DFT results

| formula | symmetry | system | theory | remark | result |
|---|---|---|---|---|---|
| chalcopyrite cadmium tin arsenide | - | Ag_Sn defect, 1 in 8 | HSE06 | doubtful: it includes the strain energy of another functional's geometry | ΔE_sub 2.77 eV |
| trigonal Hg2SeTe2Zn | P3m1 | neutral Se_Hg defect (next to 4 Te), 24-atom cell | optB88-vdW | - | total magnetization of the cell 2.004 μB; maximum site-projected spin moment 0.470 μB |
| rhombohedral BiC3Ti4 | R-3m | - | LDA | - | density of states within about 0.2 eV of the Fermi energy 0.704 states/eV per atom |
| SnZnSeTe | Cm | neutral Zn vacancy, 36-atom cell, from the pure elements | HSE06 | doubtful: it includes the strain energy of another functional's geometry | defect formation enthalpy ΔH_f 1.29 eV |